formula, symmetry, system, method, remark, result, measured
M-phase (P21/c) ZrO2 (-111) film with 5 layers of metal ions and vacuum on both sides, -, "HF adsorbed on both faces, 4 per 44 Å² on each", r²SCAN on r²SCAN+rVV10 geometries, not checked against measurements, "E_surf (mean of both faces, relative to the crystal and free HF at 0 K) -1.1 J/m²; energy with respect to the bulk monoclinic (P21/c) phase and isolated HF at 0 K -307.7 meV per cation; integral adsorption energy per HF, starting from the uncovered film (negative for exothermic uptake) -1.559 eV", -
M-phase (P21/c) Hf0.5Zr0.5O2 (001) film with 6 layers of metal ions and vacuum on both sides, -, "Hf and Zr planes interleaved one by one, +1.5% applied biaxial strain, both faces bare", HSE06 on r²SCAN+rVV10 geometries, not checked against measurements, "E_surf (mean of both faces, relative to the equally strained crystal) 1.6 J/m²; total energy minus that of the strain-free bulk P21/c structure 471.8 meV per cation; energy of the corresponding bulk at the same strain with respect to unstrained monoclinic (P21/c) bulk 23.5 meV per cation; magnitude of the vacuum-level step across the film 0.08 eV", -
Pca2_1 HfO2 (101) slab in vacuum (12 cation layers), -, "spontaneous polarization along c, positive termination takes up 1 OH⁻ and negative termination 1 H⁺, both per 36 Å²", one-shot HSE06 on r²SCAN+rVV10 orbitals and geometries, not checked against measurements, "E_surf (mean of both faces, relative to the crystal and free H2O at 0 K) 1.3 J/m²; energy with respect to the bulk monoclinic (P21/c) phase and isolated H2O at 0 K 309.5 meV per cation; energy of the parent bulk crystal relative to the bulk monoclinic (P21/c) phase 71.9 meV per cation; adsorption energy ΔE_ads of H2O on the bare slab, normalized per pair of surface charges added (negative if stabilizing) -3.622 eV", -
a free-standing (110) film of 10 cation layers cut from rock salt (Fm-3m) MgO, -, "2×2 cell, with 1 NH3 taken up on each face per 50 Å² cell", one-shot HSE06 on r²SCAN+rVV10 orbitals and geometries, not checked against measurements, "E_surf (mean of both faces, relative to the crystal and free NH3 at 0 K) 1.8 J/m²; energy relative to the bulk rock salt (Fm-3m) phase and free NH3 at 0 K 281.8 meV per cation; integral adsorption energy per NH3, starting from the uncovered film (negative for exothermic uptake) -1.823 eV", -
a free-standing (100) film of 6 cation layers cut from β (C2/m) Ga2O3, -, "indexed on a 12.2 × 3.0 × 5.8 Å cell, 2×1 cell, bare", PBEsol on r²SCAN+rVV10 geometries, not checked against measurements, E_surf (mean of both faces) 0.6 J/m²; energy relative to the bulk β (C2/m) phase 108.8 meV per cation; magnitude of the vacuum-level step across the film 0.00 eV, -
Al, "Fm-3m, No. 225", "(401) surface plane, unreconstructed (100) vicinal", RPBE on rescaled PBEsol geometries, not checked against measurements, E_surf 0.9 J/m², Al (Fm-3m): mean surface energy 1.08 J/m² (solid at melting point)
(100) slab in vacuum with 6 cation layers cleaved from bulk rock-salt AlN (space group Fm-3m), -, before adsorption, PBEsol on r²SCAN+rVV10 geometries, not checked against measurements, "E_surf (mean of both faces) 1.5 J/m²; E_rel (ref. bulk WZ, P63mc) 462.8 meV per cation; energy of the crystal that it was cut from relative to the bulk wurtzite (P63mc) phase 207.2 meV per cation; magnitude of the vacuum-level step across the film 0.01 eV", -
Al1 Ru1, "Pm-3m, No. 221", "(210) surface plane, off-axis (110), non-reconstructed, step termination of second-lowest PBEsol energy at midpoint μ, min. coordination 8 at Ru, Al deficiency of 0.5 atoms/period after accounting for bulk and terraces", PBEsol, not checked against measurements, E_surf (chemical potentials midway between the pure elements' limits) 3.5 J/m², -
Pt2 Si1, "I4/mmm, No. 139", "(001) surface plane, outer planes as cut: Si/Pt2/Si/Pt2 at depths of 0.0/1.5/3.0/4.5 Å, axes: 4.0 × 4.0 × 6.0 Å", r²SCAN+rVV10//rev-vdW-DF2, not checked against measurements, E_surf (at mid-range chemical potentials) 2.1 J/m², -
8-cation-layer unsupported (100) slab of anatase TiO2 (space group I41/amd), -, "2 by 1 cell, each surface having taken up 4 H2O for every 72 Å²", PBEsol on r²SCAN+rVV10 geometries, the same calculation in r2SCAN+rVV10 missed its lab check, "E_surf (mean of both faces, relative to the crystal and free H2O at 0 K) -0.1 J/m²; integral adsorption energy per H2O, starting from the uncovered film (negative for exothermic uptake) -0.933 eV", -
"free-standing α-Al2O3(01-12) slab (corundum, R-3c) with 8 cation layers", -, "indexed with a = 4.8 Å, b = 4.8 Å, c = 13.0 Å, coverage of 1 NH3 per 24 Å² on each surface", PBEsol on r²SCAN+rVV10 geometries, not checked against measurements, "E_surf (mean of both faces, relative to the crystal and free NH3 at 0 K) 0.9 J/m²; total energy minus the energies of α-phase bulk (corundum, R-3c) and isolated NH3 at 0 K 163.0 meV per cation; integral adsorption energy per NH3, starting from the uncovered film (negative for exothermic uptake) -1.478 eV", -
Ni2 Si1, "Pnma, No. 62", "(101) surface plane, outer planes as cut: Si/Ni/Ni/Ni at depths of 0.0/0.3/0.6/0.7 Å, axes: 5.0 × 3.7 × 7.0 Å", RPBE//rev-vdW-DF2, not checked against measurements, E_surf 1.6 J/m², -